Simulation summary

Crystal  Symmetry  System  Theory  Remark  Result
monoclinic CaGe<sub>4</sub>O<sub>9</sub>  C2  v<sub>O</sub> center, growth environment most conducive to this defect, lattice site 4c (0.22, 0.67, 0.4)  r²SCAN with HSE06 band edges  further charges may be stable  formation energy with the Fermi level at midgap -0.03 eV
Pt  Fm-3m  dilute Ta solute  r2SCAN meta-GGA  it replaces Pt  heat of solution with respect to the pure elemental solute -3.76 eV; ΔH<sub>sol</sub> at saturation 0.24 eV; volume change of the host lattice 1.5 Å³ per solute atom; vacancy–solute binding energy at the most strongly binding neighbor site -0.13 eV